{"formula": "Ni₄SiGe₃", "sg": "No. 146", "xc": "r²SCAN+rVV10", "remark": "doubtful: it includes the strain energy of another functional's geometry", "formation energy per atom [eV per atom]": -0.15}